Computed values

Calculations on a Ga atom (with a share of the trapped electrons; neighbours O at 1.88, 1.90 and 1.97 Å; nearest metal Ga at 2.49 Å; 1.21 Å from the defect) at an O vacancy (charge 0; the missing O was bonded to 3 Ga; nearest metals Ga at 1.2 Å, Ga at 1.7 Å, Ga at 2.6 Å, Ga at 3.1 Å and Ga at 3.1 Å) in non-crystalline Ga-Zn oxide of metal composition Ga:Zn = 5:1 with DFT (r2SCAN) (remark: a learned potential made the glass; includes a lasting rearrangement of the glass) yield a gain of s electrons in the atom's sphere (relative to the same atom without the defect) of 0.08.
Calculations on an O vacancy with added 2 F near the interface of monoclinic HfO2(001) on amorphous SiO2 (6.2 Å into the amorphous SiO2 from interface 1) with hybrid DFT (HSE06) (remark: one site in one model) yield a net spin moment (charge state 0) of 0.00 μB.
Calculations on the band of the bend of SiH bonded to two N and O (mixed with the torsion of OH bonded to Si; the lower in wavenumber of 2 such; one mode per cell) at the reacting site after the step Hf-O-H* + SiH(NMe2)3 → Hf-O-SiH(NMe2)2* + HNMe2 (earlier: HfCl4 binds at O-H and loses Cl as HCl, then H2O replaces the grafted group's Cl with OH, releasing HCl (three times)) on OH-terminated α-cristobalite SiO2(101) with 4.9 single Si-OH groups per nm² (1.6 nm² cell) with DFT (PBEsol) (remark: not checked against measurements; the product may have lower forms; rough, from few k-points) yield an infrared intensity (per cell, summed over both in-plane directions) of 47 km/mol.
With rev-vdW-DF2, we obtain for Al(CH3O)(CH3) adsorbed on Al-terminated D023-ZrAl3(110) (remark: this method missed its lab check) a formation energy (against Al(s), CH4(g), H2O(g) and H2(g)) of -0.66 eV.
With ωB97M-V without VV10//ωB97X-D3(BJ), we obtain for gaseous ZrH(iPr)3 (name: hydridotriisopropylzirconium) (remark: not checked against measurements) a mean static electronic polarizability of 24.2 Å³.
Calculations on Sb_{In} in Al3InP4 in P-43m (an ordered alloy, with the pure elements as reservoirs) with hybrid DFT (HSE06) (remark: not checked against measurements) yield a formation energy with Fermi level in mid gap of 2.20 eV, a most stable charge with Fermi level in mid gap of 2 e, a formation energy with Fermi level at valence band top (charge +2) of -0.20 eV, a formation energy with Fermi level at valence band top (charge +1) of 1.06 eV, a formation energy with Fermi level at valence band top (charge 0) of 2.72 eV and a formation energy with Fermi level at valence band top (charge -1) of 5.04 eV.
With B3LYP-D4/C-PCM, we obtain for the intermediate in the aqueous cleavage of the Si-O bond of Si(OH)3-OSi(OH)2F (a cluster model of SiO2) by OH⁻ (3 further explicit waters, etchant at 1 mol/L, associative path; at this point: adduct) a Si-O distance (bond to the leaving group) of 1.755 Å.
Calculations on the gas-phase reaction Pt(CH3)2(COD) + GeH4 → PtH(CH3)(COD) + GeH3CH3 (cod: 1,5-cyclooctadiene) with PW6B95-D3(BJ)//ωB97X-D3(BJ) (remark: not checked against measurements) yield a transition-state enthalpy at 298 K (relative to the separated reactants, singlet path, step 2 of 2) of 119.8 kJ/mol.
Calculations on an O atom (bonded to 3 In; 3.44 Å from the defect) at an O vacancy with one H 2.3 Å away (charge -1; as H on metal; the missing O was bonded to 1 In, 1 Ga and 1 Zn; the metals nearest to the vacant site are Ga at 1.6 Å, In at 1.8 Å, Zn at 2.6 Å, Zn at 2.9 Å and Ga at 3.4 Å) in amorphous In-Ga-Zn oxide (In:Ga:Zn = 2:1:1) with DFT (r2SCAN) (remark: not checked against measurements; a learned potential made the glass; metals trap two of the electrons, and in HSE06 such forms are almost never as stable as charge +1; without the cell's charged background, about 0.2 eV higher per unit of positive charge; with the core hole its sign may differ) yield an initial-state O 1s binding-energy shift (relative to its element's mean in the defect-free film) of -0.67 eV and an initial-state O 1s binding-energy shift (relative to the same atom without the defect) of -0.15 eV.
Calculations on the (Sr_{Hf}–Y_{Hf}) defect complex in ZrHfO4 in Pc (polar orthorhombic phase, Hf and Zr in alternate (001) planes, charge 0, spin 1/2, about C1 symmetry, nucleus: Zr with 7 O at 2.08 to 2.30 Å, 2.11 Å from the atom with the most spin) with hybrid DFT (HSE06) (remark: a lower, rearranged state exists) yield a quadrupole coupling eQVzz/h of ⁹¹Zr of -32.5 MHz, a field-gradient asymmetry η of 0.45, a net spin on the atom (in its Voronoi cell) of -0.012 electrons, a net s spin on the atom (in its PAW sphere) of -0.002 electrons, a net p spin on the atom (in its PAW sphere) of -0.001 electrons and a net d spin on the atom (in its PAW sphere) of -0.010 electrons.
Calculations on decohesion between adjacent (100) planes in Mo2C in Pbcn (ζ-Fe2N-type structure, axes a < c < b, a cut that shares one atomic plane's atoms between the two sides, with C outermost on both sides) with RPBE on rescaled r2SCAN geometries (remark: not checked against measurements; this cut was chosen for its relaxed work, and a flat one may break fewer bonds) yield a rigid work of separation (both faces together, unrelaxed) of 6.32 J/m² and a peak traction (in rigid separation, estimated at r2SCAN's peak opening) of 45.7 GPa.
With binary-encounter-Bethe (BEB) theory on Hartree-Fock orbitals with an ωB97M-V threshold, we obtain for gaseous MoF2Cl (name: chlorodifluoromolybdenum) (remark: not checked against measurements) a total electron-impact ionization cross section at 10 eV of 0.0126 Å² and a total electron-impact ionization cross section at 12 eV of 0.113 Å².
Calculations on a ferroelectric Pca2_1 Hf0.5Zr0.5O2(111) film sandwiched between Ru(0001) electrodes under short-circuit conditions (6 cation planes thick, ordered alloy, hcp Ru strained to fit the film, abrupt single-domain model, polarization counted from cubic fluorite, with Ge in place of all the outermost cations at its top interface, polarized away from the top interface, at the interface that the polarization points toward) with r2SCAN+rVV10 (remark: not checked against measurements) yield an areal density of contacts from the film's Hf to the electrode's Ru of 13.3 per nm², a shortest length of contacts from the film's Hf to the electrode's Ru of 3.02 Å and a mean length of contacts from the film's Hf to the electrode's Ru of 3.33 Å.
Calculations on an O-site vacancy near the SiO2 (nitrided)/SiC (4H, polar faces) interface (5.6 Å into the amorphous SiO2 from interface 1, the Si face, (0001), of 4H-SiC against nitrided SiO2, total charge 0, reaction: Si-Si + HF → Si-F + H-Si) with RPBE (remark: one path at one site in one model; may include a change elsewhere in the stack; the climb out of an intermediate well exceeds this barrier; more than one step, with one saddle converged; not checked against measurements) yield a forward barrier of 1.57 eV.
With HSE06 ΔSCF on r2SCAN+rVV10 geometries, we obtain for a C atom (bonded to 3 H and C) of intact adsorbed EtOH on amorphous HfO2 with 6.7 F per nm² (coverage 0.84 per nm²) (remark: not checked against measurements; one small patch, and a learned potential made the glass; the surface is metastable, as it has a lower form; a bond of the surface opens) a core-level C 1s binding-energy shift (relative to C bonded to 3 H and C in gaseous EtOH) of 0.13 eV.
Calculations on the aqueous oxidation of the Si-H bond of SiH(SiH3)2-H (a cluster model of silicon) by H2O2 with HF (3 further explicit waters, etchant at 1 mol/L, its parts already together, one-step oxidation) with ωB97M-V/C-PCM//B3LYP-D4 (remark: this method missed its lab check) yield a Gibbs energy of the transition state relative to the separated reactants (Si-O forms, H-O forms, Si-H breaks, O-O breaks and 4 H transfers, 25 °C) of 151.3 kJ/mol.